DFT results

[optB86b-vdW] Al₄As₃InP₂ in Imm2, (100) slab, d_slab = 6.0 Å (remark: doubtful: the gap is so narrow that the bands may be crossed or inverted): calculated band gap = 0.1 eV
[DFT-HSE06] Ba₈Ga₂Zn in C2/m, (010) slab, d_slab = 8.6 Å: calculated band gap = 0.0 eV
[DFT-HSE06] ClF₂Na in R3̄m, (101̄0) slab, d_slab = 7.5 Å: calculated band gap = 3.7 eV
[DFT-PBEsol] BaSr₂Zn in P4/mmm, (110) slab, d_slab = 11.2 Å: calculated band gap = 0.0 eV